Calculated properties

* RbNbI6 (space group R-3): DFT-PBEsol E_form -0.91 eV atom⁻¹
* TiPd7Cu4 (space group P-3m1): BEEF-vdW (remark: doubtful: it includes the strain energy of another functional's geometry) E_form -0.20 eV atom⁻¹
* MgCu4P2 (space group P42/mnm): DFT-PBEsol E_form -0.26 eV atom⁻¹
* BaInAlTe4 (space group P4/nbm): DFT-PBEsol E_form -0.81 eV atom⁻¹
* Mg2In7 (space group P-31m): PET-OMat-S (machine-learned potential) E_form -0.04 eV atom⁻¹
* Sn2BiSbSe5 (space group Cm): rVV10 (remark: doubtful: it includes the strain energy of another functional's geometry) E_form -0.33 eV atom⁻¹
* Ti2ZnAl (space group P4/mmm): DFT-PBEsol E_form -0.32 eV atom⁻¹
* ordered MgSn0.5Ge1.5O3 (space group Cm): DFT-PBEsol E_form -1.57 eV atom⁻¹
* SnZnHg2S4 (space group P-42m): rev-vdW-DF2 E_form -0.34 eV atom⁻¹
* In3Ga3SSe5 (space group Cm), sheet, 1 layer: SevenNet-l3i5+D3(BJ) (machine-learned potential) E_form -0.47 eV atom⁻¹
* La5RuTe4 (space group I4/m): DFT-PBEsol E_form -1.28 eV atom⁻¹
* Ca2SnSe4 (space group Pbam): DFT-PBEsol E_form -1.28 eV atom⁻¹
* Cs2CdPb (space group Cmcm): hybrid DFT (HSE06) E_form -0.21 eV atom⁻¹
* BaZn2Sb2 (space group P-3m1): PET-OMAD-S (machine-learned potential) E_form -0.48 eV atom⁻¹
* Nb6Si3S3Te2Se (space group P31m): rev-vdW-DF2 E_form -0.60 eV atom⁻¹
* Ni3PtSi4 (space group Pm): optB86b-vdW (remark: doubtful: it includes the strain energy of another functional's geometry) E_form -0.53 eV atom⁻¹